DFT results

With transition-state theory on rev-vdW-DF2//r2SCAN+rVV10, we obtain for (tert-butyl)phosphine adsorbed on amorphous SiO2 with a methylated surface, used as a model of SiOCH, having 2.8 Si-CH3 and 1.4 OH per square nanometer (surface cell area 1.45 nm², p = 10 Pa) (remark: not checked against measurements; one patch of a glass that a learned potential made; the slab may have a lower form) a log₁₀ of the equilibrium fractional surface coverage of the undissociated molecule at 250 °C, reactions excluded of -7.4.